DFT-HSE06 gives Mn on Ti's site in anatase TiO2 (I41/amd) (charge -1, spin 2, about D2d symmetry, nucleus: O with 1 Mn at 1.90 Å and 2 Ti at 1.95 Å, 1.9 Å from the atom with the most spin, mean of 2 alike) an isotropic hyperfine parameter a for ¹⁷O of -0.05 MHz, an anisotropic part b of the ¹⁷O hyperfine interaction (A∥ = a$_{iso}$ + 2b) of 2.18 MHz, a ¹⁷O NQCC of 2.79 MHz, an EFG asymmetry parameter η of 0.46, a net spin within the atom's Voronoi cell of -0.005 electrons and a local p-channel spin population (PAW-sphere projection) of -0.017 electrons.
DFT-r2SCAN gives Ga$_{i}$ migration in MoSi$_2$ (I4/mmm, No. 139) a magnetic moment of Ga at the transition state of 0 Bohr magnetons, a relaxation volume ΔV$_{rel}$ at the transition state of 22.3 Å3, a shortest Ga-Si interatomic distance at the saddle point of 2.24 angstrom and a shortest Ga-Mo interatomic distance at the saddle point of 2.47 angstrom.
DFT-r2SCAN gives an O atom (bonded to 3 Ga; 2.62 Å from the defect) at an O vacancy (charge +2; the missing O was bonded to 2 Ga and 1 Zn; nearest metals Ga at 2.3 Å, Zn at 2.3 Å, Ga at 2.4 Å, Ga at 3.1 Å and Ga at 3.4 Å) in amorphous Ga-Zn oxide (Ga:Zn = 2:1) (remark: not checked against measurements; a learned potential made the glass; without the cell's charged background, about 0.2 eV higher per unit of positive charge; with the core hole its sign may differ) an initial-state O 1s core-level binding energy shift relative to the O average in the defect-free film of 0.79 eV and an initial-state chemical shift of the O 1s XPS binding energy from the same atom's defect-free value of 0.31 eV.
LAK ΔSCF on r2SCAN geometries predicts that a Zn atom (neighbours O at 1.91, 1.92 and 2.09 Å; H at 1.67 Å; nearest metal Zn at 2.69 Å; 1.67 Å from the defect) at interstitial H (charge -1; as H on metal; nearest metals Zn at 1.7 Å, Zn at 1.7 Å, Zn at 2.5 Å, Zn at 2.7 Å and In at 3.0 Å) in amorphous mixed oxide of indium, gallium and zinc in the atomic proportions 2:1:3 (remark: not checked against measurements; a learned potential made the glass; usually not the lowest form at this charge; includes a lasting rearrangement of the glass; without the cell's charged background, about 0.2 eV higher per unit of positive charge) has a Zn 2p chemical shift in binding energy, referenced to the average of all Zn sites in the defect-free film of 0.21 eV.
HSE06 on r2SCAN geometries predicts that B on Si's site at the perfect screw dislocation in SiC (F-43m, No. 216) (Burgers vector 1/2⟨110⟩, line along ⟨110⟩, core structure: glide set, reconstructed with a double period, one defect per 12.3 Å of line) (remark: not checked against measurements) has a ground-state charge of the core-segregated defect with E$_F$ at the middle of the band gap of 1 e, a ground-state charge of the defect in bulk material away from the dislocation, E$_F$ at the middle of the band gap of -1 e, an ε(+1/0) − E$_{VBM}$,bulk at the core of 1.61 eV, an ε(0/-1) − E$_{VBM}$,bulk at the core of 1.88 eV and a 0/-1 charge-state transition energy in the bulk crystal, away from the dislocation, referenced to the bulk valence band edge of 0.39 eV.
DFT-HSE06 predicts that Ag on Zn's site next to S on O's site in wurtzite ZnO (P63mc) (charge 0, spin 1/2, about C3v symmetry, nucleus: S with 3 Zn at 2.27 Å and 1 Ag at 2.32 Å, part of the defect, 2.32 Å from the atom with the most spin) has a ³³S NQCC of -20.4 MHz, an EFG asymmetry parameter η of 0.00, a net spin within the atom's Voronoi cell of 0.321 electrons, a s-orbital spin population in the atom's PAW sphere of 0.014 electrons and a local p-channel spin population (PAW-sphere projection) of 0.206 electrons.
HSE06 on r2SCAN+rVV10 geometries predicts that Ca-substituted ZnS in the zinc blende structure, with a Ca cation site fraction of 25% (unstressed, disorder represented by a single Zn$_{36}$Ca$_{12}$S$_{48}$ quasirandom cell) (remark: this method missed its lab check) has a theoretical E$_g$ (counting any defect levels) of 3.37 eV.
DFT-r2SCAN predicts that a •N≡Al2Ga dangling bond with the N replaced by Se, near the interface of SiO$_2$ on polar-face Al$_{0.25}$Ga$_{0.75}$N (SiO$_2$/Al$_{0.25}$Ga$_{0.75}$N interface 2, nitrogen-polar (000-1) orientation of the Al$_{0.25}$Ga$_{0.75}$N, 1.0 Å into the Al$_{0.25}$Ga$_{0.75}$N) (remark: one site in one model; shallow levels aren't counted) has a q (E$_{VBM}$ ≤ E$_F$ ≤ E$_{CBM}$, Al$_{0.25}$Ga$_{0.75}$N) of 0.00 e.
DFT (LDA) gives t-Hf$_{0.5}$Zr$_{0.5}$O$_2$:Tb (P42/nmc) with 6.25% Tb on the cation sublattice and 1.56% charge-compensating V_O on the O sublattice (unstressed, disorder represented by a single Hf$_{15}$Zr$_{15}$Tb$_2$O$_{63}$ quasirandom cell) (remark: not checked against measurements; 4f levels left out) a theoretical E$_g$ (counting any defect levels) of 4.06 eV.
r2SCAN+rVV10 on rescaled r2SCAN geometries predicts that P trapped at a vacancy of N in AlTiN$_2$ (I4$_1$/amd, No. 141) (P coordinated by 3 Al and 3 Ti) (remark: not checked against measurements; the small cell strains the interstitial, raising its energy) has an interstitial P–vacancy binding energy without zero-point correction (positive = attractive) of 6.44 eV and an energy released when the vacancy captures an interstitial P atom (positive if exothermic, with r²SCAN zero-point correction) of 6.44 eV.
optB88-vdW//rev-vdW-DF2 gives CH$_3$CH(CH$_2$)CH$_3$ ligand dissociation on Al/Ru-terminated RuAl(110) (Al(CH$_3$CH(CH$_2$)CH$_3$)F* → AlF* + CH$_3$CH(CH$_2$)CH$_3$*) (remark: this method puts whole depositions too far uphill) a reaction energy with each species adsorbed separately of -0.29 eV.
r2SCAN-D4/SMD//B3LYP-D4 predicts that HCl-induced Ti–O bond scission in Ti(OH)$_3$-OSi(OH)$_3$ (a cluster representing titanium silicate) in water (with 3 extra waters treated explicitly, 1 mol L⁻¹ preassembled etchant, metal first coordinates the incoming group) (remark: this method missed its lab check; includes the metal's uptake of water; the metal may hold too few waters; forms with a further bridge, which can be much lower, were left out) has a relative Gibbs energy of the pre-reactive complex (25 °C, separated reactants as zero) of -32.1 kJ mol⁻¹, a Gibbs free energy of the second transition state (H transfer) relative to the separated reactants at 25 °C of 6.5 kJ mol⁻¹, a Gibbs free energy of the second intermediate (bond intact, new non-water ligand on the metal) relative to the separated reactants at 25 °C of 4.7 kJ mol⁻¹ and a Gibbs energy ΔG of the post-reactive complex relative to the reactants at infinite separation (25 °C) of -2.6 kJ mol⁻¹.